| Crystal | Space group | Theory | Remark | Formation energy [eV per atom] |
|---|---|---|---|---|
| HfZr2NbN4 | #25 | HSE06 | doubtful: it includes the strain energy of another functional's geometry | -1.62 |
| KCu3Se2 | #164 | LDA | - | -0.35 |
| W2SiGe3 | Amm2 | r2SCAN | - | 0.04 |
| Ge3P4 | #215 | PBEsol | - | 0.02 |
| Au2AgZn | C2/m | LDA | doubtful: it includes the strain energy of another functional's geometry | -0.13 |
| Cs2KRhH6 | #225 | vdW-DF2 | - | -0.49 |
| CaMg3Zn | #107 | r2SCAN | - | -0.06 |
| Mg2Zn2Se3Te | #6 | PBEsol | - | -0.85 |
| Ba2PbSnSe3S | #6 | HSE06 | - | -1.36 |
| Ba2ZnCdSn2 | #12 | LDA | doubtful: it includes the strain energy of another functional's geometry | -0.54 |
| HfTi2Ru3 | #123 | revTPSS | doubtful: it includes the strain energy of another functional's geometry | -0.77 |
| Nb3TiMo4 | #123 | PET-OMat-S (machine-learned potential) | - | -0.08 |
| Sr2Pd | #225 | rev-vdW-DF2 | - | -0.44 |
| In2GeBr2I2 | C2/m | SevenNet-l3i5 (machine-learned potential) | - | -0.60 |
| Cu2CdSiSTeSe2 | #8 | TPSS | doubtful: it includes the strain energy of another functional's geometry | -0.29 |
| AlInGa2As3Sb | Amm2 | OFR2 | - | -0.29 |
| Ba2InAl3 | #8 | HSE06 | - | -0.37 |
| MgHg2S3 | #71 | LDA | - | -0.58 |
| In3AlAsSb3 | #6 | SOGGA | - | -0.04 |
| Cu2SiSe3 | #36 | LDA | doubtful: it includes the strain energy of another functional's geometry | -0.25 |
| LiYS2 | #141 | r2SCAN | - | -2.15 |
| MgCd2Zn2S5 | #160 | PBEsol | - | -0.85 |
| Na2InYI6 | R3 | HSE06 | - | -1.39 |
| LaLuCu2O2Se2 | #99 | MACE-MPA-0 (machine-learned potential) | - | -2.03 |
| Ta2WIr | #225 | HSE06 | - | -0.39 |
| Sn2WMoS8 | #156 | HSE06 | doubtful: it includes the strain energy of another functional's geometry | -0.37 |
| In2Ga2P3Sb | #35 | r2SCAN+rVV10 | doubtful: it includes the strain energy of another functional's geometry | -0.29 |
| Hf3InN | #47 | r2SCAN | - | -0.86 |
| SrIr2O6 | P-31m | PBEsol | doubtful | -1.33 |
| BaCaCdSe3 | Cmcm | r2SCAN+D3(BJ) | doubtful: it includes the strain energy of another functional's geometry | -1.81 |
| MgCd4S2Se3 | #160 | BLYP | - | -0.90 |
| Ga3AlPAs3 | #25 | r2SCAN+D3(BJ) | doubtful: it includes the strain energy of another functional's geometry | -0.50 |